{"compound": "Al at the Σ11 (113)[1-10] STGB in bcc Mo", "system": "energetically preferred site, 0.99 nm² of boundary area per solute atom", "method": "DFT (r2SCAN)", "r_min(Al–Mo) measured from the solute [Å]": 2.54, "Bader charge on the Al solute atom [e]": 1.25, "Voronoi volume V_V of solute Al [Å³]": 14.7}